Simulation summary

We ran r2SCAN on an O atom (bonded to 1 In and 3 Zn; 3.19 Å from the defect) at an O vacancy holding two H (charge +2; as one H on metal and a hydroxyl; the missing O was bonded to 2 In and 2 Zn; nearest metals Zn at 1.9 Å, In at 2.4 Å, Zn at 2.7 Å, In at 2.7 Å and Zn at 3.1 Å) in amorphous InZnO_x (In/Zn = 1/2) (remark: not checked against measurements; a learned potential made the glass; without the cell's charged background, about 0.2 eV higher per unit of positive charge; with the core hole its sign may differ) and found that its initial-state oxygen 1s core-electron binding energy minus its mean value in the film without defects is -0.28 eV and its initial-state ΔBE(O 1s) vs. the same atom without the defect is 0.07 eV.

We ran collision-limit rate theory on PBE0-D3(BJ)//ωB97X-D3(BJ) on the gas-phase proton-transfer reaction Ti(NH2)3Cl + NH3 → Ti(NH2)4 + HCl (remark: the same calculation in ωB97M-V missed its lab check on rates; no saddle was found, and the real rate may be far lower) and found that its log10 of an upper limit on the rate constant (cm³ molecule⁻¹ s⁻¹) at 100 °C in the high-pressure limit is -23.8, its log10 of an upper limit on the rate constant (cm³ molecule⁻¹ s⁻¹) at 200 °C in the high-pressure limit is -20.6, its log10 of an upper limit on the rate constant (cm³ molecule⁻¹ s⁻¹) at 300 °C in the high-pressure limit is -18.5 and its log10 of an upper limit on the rate constant (cm³ molecule⁻¹ s⁻¹) at 400 °C in the high-pressure limit is -17.0.

When an O atom (bonded to 1 Ga and 3 Zn; 3.72 Å from the defect) at an O vacancy holding two H (charge 0; as two H on metals; the missing O was bonded to 1 Ga and 3 Zn; nearest metals Ga at 1.7 Å, Zn at 2.2 Å, Zn at 2.4 Å, Zn at 2.5 Å and Zn at 3.3 Å) in amorphous GaZnO_x (Ga/Zn = 1/2) is calculated with HSE06 on r²SCAN geometries (remark: such values missed their lab check; a learned potential made the glass; includes a lasting rearrangement of the glass), the ¹⁷O QCC (C_Q) is -2.71 MHz.

When vacancy-mediated migration of Nb in ruthenium monoaluminide [No. 221] (starting from Nb_Ru + V_Ru, lowest-energy pair with Nb moved to the Al site) is calculated with PBEsol on r²SCAN geometries (remark: not checked against measurements; an upper bound; activation energies built on it missed their lab check), the 3D migration barrier is 2.84 eV and the energy of the highest solute–vacancy exchange transition state above the lowest-energy solute–vacancy pair is 1.89 eV.

When As_{Ge}–V_{Ge} in germanium-I (total spin moment of 1 μB in the 0 charge state and 0 μB in the -1 charge state) is calculated with HSE06 (remark: the spin is unsure; other motions may carry the capture; depends on the cell's size; such barriers missed their lab check, and real ones can be far lower), the Marcus electron-capture barrier, q = 0 is 0.65 eV.

When an In atom (with a share of the trapped electrons; neighbours O at 2.14, 2.16, 2.29 and 2.41 Å; nearest metal Ga at 2.66 Å; 1.81 Å from the defect) at an O vacancy (charge 0; the missing O was bonded to 1 In and 2 Ga; nearest metals In at 1.8 Å, Ga at 1.8 Å, Ga at 3.0 Å, Ga at 3.1 Å and Ga at 3.5 Å) in amorphous InGaO_x (In/Ga = 1/5) is calculated with r2SCAN (remark: not checked against measurements; a learned potential made the glass; with the core hole its sign may differ), the initial-state indium 1s core-electron binding energy minus its mean value in the film without defects is 0.34 eV and the initial-state ΔBE(In 1s) vs. the same atom without the defect is 0.19 eV.

We ran r²SCAN with HSE06 band edges on interstitial As in InAlP2 [P-4m2] (with the pure elements as reservoirs) (remark: a lower state may be missing; not checked against measurements) and found that its formation energy for EF in the middle of the band gap is 3.29 eV and its most stable charge state with the Fermi level at midgap is 0.00 e.

We ran PBEsol on HSE06 geometries on Al_{Zr}–H_{i} in monoclinic zirconium(IV) oxide [No. 14] (charge +1, spin 1/2, about C1 symmetry, nucleus: Al with 6 O at 1.88 to 2.17 Å, part of the defect, 2.95 Å from the atom with the most spin) (remark: a lower, rearranged state exists) and found that its e²qQ/h of ²⁷Al is 6.62 MHz and its Voronoi atomic spin population ρ is -0.002 electrons.